removal of one neutral SiH3 fragment from the free Sn(SiH3)2⁻ ion to leave Sn(SiH3)⁻ | ωB97M-V//ωB97X-D3(BJ) (remark: not checked against measurements) | 0 K dissociation energy: 2.63 eV
the reactant complex of the gas-phase ligand exchange RhCl(CO)2 + SiH(CH3)3 → RhH(CO)2 + SiCl(CH3)3, singlet | PBE0-D3(BJ)//ωB97X-D3(BJ) (remark: not checked against measurements) | ΔH_298 with respect to the isolated reactants: -99.2 kJ mol⁻¹
the reaction NH3* + Cl* → NH2* + HCl* on Mo(110) precovered with 5.3 Cl per nm², 1.12 nm² cell | r2SCAN+rVV10//rev-vdW-DF2 (remark: the same calculation in rev-vdW-DF2 missed its lab check on clean surfaces' barriers; an adsorbed state may be short-lived) | reverse E_a relative to isolated adsorbed products: 0.29 eV
fluorinated wurtzite ZnO(10-10), with 11.9 F per nm², surface F atom (bonded to 3 Zn; 3.2 Å below the adsorbate-free surface's top heavy atom) beside reacted HCOOH (split into CHO2 (on Zn) and H (on O)), coverage 0.75 per nm² | PBEsol ΔSCF on r2SCAN+rVV10 geometries (remark: its lab check passed, but had no case like this; the surface is metastable, as it has a lower form; other products may be lower) | F 1s binding energy (referenced to the vacuum level of the adsorbate-free surface, calibrated to one measured line): 691.14 eV
gas-phase reaction AlMe2(OH) → AlMe(OH) + Me | CCSD(T)//PBE0-D3(BJ) (remark: not checked against measurements) | DH_298 (bond dissociation enthalpy): 343.5 kJ mol⁻¹
TiN(111)/orthorhombic Hf0.5Zr0.5O2/TiN(111) stack, O atom (bonded to 2 Ti at 2.12 to 2.32 Å and 2 Zr at 2.13 to 2.17 Å; 2.9 Å from the defect's centre; 1.6 Å into the orthorhombic Hf0.5Zr0.5O2 from the electrode's outer plane that the polarization points towards) at Al on Ti's site (in the electrode's outer plane that the polarization points towards) in a stack | PBEsol ΔSCF on r2SCAN geometries (remark: atoms' shifts narrowly missed their lab check; one small model of the interface; includes a wider rearrangement of the stack; atoms move off their sites; the stack's own moments are left out; the shift's zero is unsure by a few tenths of an eV) | core-level O 1s binding-energy shift (relative to the mean line 3 to 5.5 Å from the metal in the orthorhombic Hf0.5Zr0.5O2 without the defect): -0.56 eV | initial-state part of the O 1s shift (relative to the mean line 3 to 5.5 Å from the metal in the orthorhombic Hf0.5Zr0.5O2 without the defect): -0.03 eV | final-state (screening) part of the O 1s shift (relative to the mean line 3 to 5.5 Å from the metal in the orthorhombic Hf0.5Zr0.5O2 without the defect): -0.53 eV
an adlayer of atomic B on Ru(10-11), 0.93 nm² cell | rev-vdW-DF2 | average formation energy per adsorbate with respect to BH3 and H2 gases, 1.1 adsorbates/nm²: -2.23 eV | average formation energy per adsorbate with respect to BH3 and H2 gases, 4.3 adsorbates/nm²: -2.04 eV | average formation energy per adsorbate with respect to BH3 and H2 gases, 7.6 adsorbates/nm²: -1.84 eV | average formation energy per adsorbate with respect to BH3 and H2 gases, 11.9 adsorbates/nm²: -1.61 eV | average formation energy per adsorbate with respect to BH3 and H2 gases, 15.1 adsorbates/nm²: -1.52 eV | average formation energy per adsorbate with respect to BH3 and H2 gases, 17.3 adsorbates/nm²: -1.49 eV
am-In2O3, 72 In atoms, defect-free, quenched sample 3 | HSE06 on r2SCAN geometries (remark: such values missed their lab check, which had only other elements; a learned potential made the glass) | average absolute nuclear quadrupole coupling constant C_Q of ¹¹⁵In across all sites: 208 MHz | mean absolute ¹¹⁵In quadrupolar coupling constant C_Q over the 3 sites coordinated by 4 O atoms: 246 MHz | mean absolute ¹¹⁵In quadrupolar coupling constant C_Q over the 33 sites coordinated by 5 O atoms: 207 MHz | mean absolute ¹¹⁵In quadrupolar coupling constant C_Q over the 36 sites coordinated by 6 O atoms: 206 MHz
GaN(0001), with OH on three in four of the top Ga atoms and H2O on the rest, after adsorbing 5.7 HCl per nm², 1.05 nm² cell | r2SCAN+rVV10 (remark: a rebuilt layer, which a real surface needn't reach; from a provisional projection; the polar slab has an unscreened field; the starting surface has a lower form) | average ICOHP per intact N–Ga backbond prior to modification, for raised surface N coordinated to 1 added H: -5.64 eV | ICOHP on the modified surface averaged over the intact backbonds to Ga neighbors of a raised surface N bearing 1 added H: -4.25 eV
the reaction SiH2F* → SiHF* + H* on Ir(211) | r2SCAN+rVV10//rev-vdW-DF2 (remark: not checked against measurements; a pose with a barely broken bond is lower) | ΔE_rxn (species adsorbed separately): -1.56 eV
monoclinic hafnium dioxide, point defect P_O, on the O site with 3 Hf neighbours at a mean 2.08 Å, net spin 1 μB at charge 0 and 0 μB at charge -1 | HISS (remark: one charge is never the lowest (negative U); the host also self-traps holes; such values missed their lab check) | vertical emission energy for radiative hole capture at charge state -1: 2.90 eV | Franck-Condon photoionization energy for hole release from charge 0: 4.91 eV
the aqueous conversion of [Ni(HO2)(OH)(H2O)4] (octahedral, triplet, ligand bound by 1 O, protonated at O) to [Ni(HO2)(OH)(H2O)3] (square pyramidal, triplet, ligand bound by 1 O, protonated at O), balanced by liquid water; ligand, in any protonation state: peroxide | r2SCAN-D4/SMD//B3LYP-D4 with no outer waters (remark: not checked against measurements) | standard free energy change ΔG° at 25 °C: 18.7 kJ mol⁻¹
the N-terminated rock-salt TiN(111) / CsCl-type RuAl(110) junction, listed from the bottom up, matched at 10:6 surface cells, strained by up to 1.2%, each crystal's close-packed rows turned from the last one's by 19° | RPBE (remark: the same calculation in r2SCAN missed its lab check; an idealized interface) | work of adhesion per unit area for RuAl atop TiN: 2.00 J m-2
the gas-phase protolysis MoF6 + (CH3)2NNH2 → Mo(CH3N(CH3)NH)F5 + HF | ωB97M-V//ωB97X-D3(BJ) | ratio of the Eckart tunneling-corrected to the uncorrected rate constant for the highest TS at 100 °C: 1.6 | ratio of the Eckart tunneling-corrected to the uncorrected rate constant for the highest TS at 200 °C: 1.4 | ratio of the Eckart tunneling-corrected to the uncorrected rate constant for the highest TS at 300 °C: 1.2 | ratio of the Eckart tunneling-corrected to the uncorrected rate constant for the highest TS at 400 °C: 1.2
otherwise H-covered 4H-SiC(11-20), reaction SiH2Cl2(g) → SiHCl2* + H* (dissociative adsorption; SiHCl2 goes to the C atom and H to the Si atom) at two bonded surface atoms (bare Si and bare C), 1.07 nm² cell | r2SCAN+rVV10 (remark: not checked against measurements) | adsorption energy before reaction (negative if bound): -0.50 eV | overall reaction energy, from the separated reactants to the product: -2.46 eV
an O vacancy in amorphous In-Zn oxide (In:Zn = 1:2), 156-atom sample no. 3 | HISS (remark: a learned potential made the glass; not checked against measurements) | activation energy for long-range migration out of the deepest trap site, charge +2: 1.51 eV
CoSi2 (Fm-3m), (110) surface, fluorite-type structure, 16.9 Å slab, relaxed in the 1×1 cell, cut between atomic planes 1.88 Å apart, with Co and Si outermost on both sides, for the Si atom 0.10 Å below the outermost atom | r2SCAN meta-GGA | outward displacement from the ideal bulk position: -0.08 Å | in-plane displacement from the bulk position: 0.01 Å | net Bader charge: 0.37 e | shortest Si-Co interatomic distance: 2.259 Å
2,2,6,6-tetramethyl-3,5-heptanedione (enol) adsorbed on hydroxylated monoclinic ZrO2(-111), with 4.5 bridging OH per nm², coverage 0.56 per nm², reacted: split into C11H19O2 (on Zr) and H (on O), 1 O-H bond opened | r2SCAN+rVV10 (remark: not checked against measurements; other products may be lower) | energy change on reactive adsorption of the gas-phase molecule (negative if exothermic): -1.92 eV
NbOsTe4 (Pmn21), r2SCAN structure, axes a < b < c | PBEsol + Boltzmann transport with a constant mean free path (remark: not checked against measurements; without dispersion, so weakly bound layers or chains may lie too far apart) | transverse orbital magnetoresistance Δρ/ρ at Bλ = 100 T nm (averaged over three axes): 2.5 % | transverse orbital magnetoresistance Δρ/ρ at Bλ = 1000 T nm (averaged over three axes): 89 % | ordinary (orbital) longitudinal magnetoresistance averaged over three axes at a field–mean-free-path product of 100 T nm: 0.58 % | ordinary (orbital) longitudinal magnetoresistance averaged over three axes at a field–mean-free-path product of 1000 T nm: 10 %
O vacancy in the vicinity of the a-In3GaZn2O8/a-Al2O3 interface, 5.2 Å into the amorphous Al2O3 from interface 1, total charge +2, reaction: H in the O vacancy + H on a nearby anion → the vacancy + H2 | r2SCAN + transition-state theory with a kT/h prefactor (remark: one path at one site in one model; may include a change elsewhere in the stack; not checked against measurements) | log10 of the forward rate constant (s⁻¹) from the ZPE-corrected barrier at 125 °C: -16.3 | log10 of the forward rate constant (s⁻¹) from the ZPE-corrected barrier at 400 °C: -4.1 | log10(k_reverse [s⁻¹]) at 125 °C, incl. ZPE: -1.1 | log10(k_reverse [s⁻¹]) at 400 °C, incl. ZPE: 4.8
La–Bi pair (neutral atoms, isolated), lowest electronic state found | scalar-relativistic r2SCAN | energy of the second-lowest electron configuration found relative to the lowest at r = 1.6 Å: 0.21 eV | energy of the second-lowest electron configuration found relative to the lowest at r = 1.8 Å: 0.44 eV | energy of the second-lowest electron configuration found relative to the lowest at r = 2 Å: 0.39 eV | energy of the second-lowest electron configuration found relative to the lowest at r = 2.2 Å: 0.02 eV | energy of the second-lowest electron configuration found relative to the lowest at r = 2.4 Å: 0.31 eV | energy of the second-lowest electron configuration found relative to the lowest at r = 2.6 Å: 0.49 eV
chlorine substituting for oxygen in amorphous indium gallium zinc oxide (In:Ga:Zn = 1:3:2), mean over sites, Fermi level at the conduction band minimum, against ½Cl2 and ½O2 | DD-PBE0 (remark: a learned potential made the glass; not checked against measurements) | E_f (q = +1): 3.02 eV
H-covered In0.5Ga0.5P(001)-2×2, reaction GaCH3(g) + H* → GaH(CH3)* (insertion in a surface bond) at a surface P atom, one H on each dimer, 1.28 nm² cell | r2SCAN+rVV10 (remark: one random arrangement of the alloy) | d(Ga–P) at the TS (bond formed): 3.18 Å | d(Ga–H) at the TS (bond formed): 1.73 Å | transition-state interatomic distance of the P–H bond broken in the reaction: 1.75 Å | lower bound on ν‡ (imaginary mode, absolute value): 511 cm⁻¹
In-Ga-Zn oxide (amorphous, 1:1:4 metal atomic ratio), O atom (bonded to 2 In and 1 Zn; 1.81 Å from the defect) at interstitial H (charge +1; as a hydroxyl; nearest metals In at 2.5 Å, Zn at 2.5 Å, Zn at 2.5 Å, Zn at 2.7 Å and In at 2.8 Å) | HSE06 on r2SCAN geometries (remark: such values missed their lab check; a learned potential made the glass; includes a lasting rearrangement of the glass) | ¹⁷O quadrupole coupling constant (C_Q): 3.66 MHz
ZrO2 (polar orthorhombic Pca2₁) doped with Dy on 6.25% of the cation sublattice and charge-balanced by vacancies on 1.56% of O sites, stress-free, one quasi-random Zr30Dy2O63 cell, single domain, axis 1 the long one and 3 along the polarization as counted from fluorite | DFT (PBEsol) (remark: not checked against measurements) | C11: 346 GPa | C22: 361 GPa | C33: 356 GPa | C23: 124 GPa | C13: 113 GPa | C12: 143 GPa
native cobalt oxide, modelled as wurtzite CoO(0001) with 5.7 bridging OH/nm², tetrakis(ethylmethylamido)hafnium adsorbed, 1.40 nm² cell, gas at 10 Pa | transition-state theory on r2SCAN+rVV10 (remark: not checked against measurements; includes a rearrangement of the surface) | log₁₀ of the equilibrium fractional surface coverage of the undissociated molecule at 250 °C, reactions excluded: 0.0
5-layer stack of MoS2 in AbA BcB AbA BcB CaC stacking, sites lettered from the bottom, anions in capitals | r2SCAN+rVV10 | interlayer spacing between layers 1 and 2 from the bottom (nearest atomic planes): 3.101 Å | interlayer spacing between layers 2 and 3 from the bottom (nearest atomic planes): 3.094 Å | interlayer spacing between layers 3 and 4 from the bottom (nearest atomic planes): 3.093 Å | interlayer spacing between layers 4 and 5 from the bottom (nearest atomic planes): 3.102 Å
polar Pca2₁ phase of ZrO2 with 3.12 cat.% Ca and 3.12 cat.% Mo, stress-free, one quasi-random Zr30CaMoO64 cell, single domain, axis 1 the long one and 3 along the polarization as counted from fluorite | HSE06 hybrid DFT (remark: not checked against measurements) | 33 component of the piezoelectric strain tensor d: -2.3 pm/V | 31 component of the piezoelectric strain tensor d: -9.6 pm/V | 32 component of the piezoelectric strain tensor d: -2.6 pm/V | 15 component of the piezoelectric strain tensor d: -7.9 pm/V | 24 component of the piezoelectric strain tensor d: 6.6 pm/V | thin-film piezoelectric coefficient d33,f along c, substrate-clamped: -4.79 pm/V
hafnon (hafnium(IV) silicate), point defect Ge_Hf, charge -1, spin 1/2, about C2v symmetry, nucleus: O with 1 Si at 1.60 Å and 1 Hf at 2.01 Å, 2.64 Å from the atom with the most spin, mean of 2 alike | r2SCAN on HSE06 geometries (remark: this charge is never the stable one) | ¹⁷O NQCC: -3.24 MHz | spin density integrated over the atom's Voronoi cell: 0.029 electrons
cleavage of the WI2–O bond in gas-phase WOI2 | ωB97M-V//ωB97X-D3(BJ) (remark: not checked against measurements) | BDE at 0 K: 7.54 eV
amorphous In-Ga-Zn oxide (In:Ga:Zn = 5:1:6), O atom (bonded to 1 In, 1 Ga and 2 Zn; 3.51 Å from the defect) at interstitial H (charge -1; as H on metal; nearest metals Ga at 1.6 Å, Ga at 2.4 Å, Zn at 2.4 Å, Zn at 2.9 Å and In at 3.2 Å) | r2SCAN meta-GGA (remark: not checked against measurements; a learned potential made the glass; usually not the lowest form at this charge; without the cell's charged background, about 0.2 eV higher per unit of positive charge; with the core hole its sign may differ) | initial-state chemical shift of the O 1s binding energy from its mean in the defect-free film: 0.37 eV | O 1s binding energy shift without final-state effects, relative to the same atom in the absence of the defect: -0.14 eV
the gas-phase dissociative electron attachment e⁻ + InF2Cl → InFCl + F⁻ | CCSD(T)//ωB97X-D3(BJ) (remark: not checked against measurements) | thermochemical onset at 0 K: 1.15 eV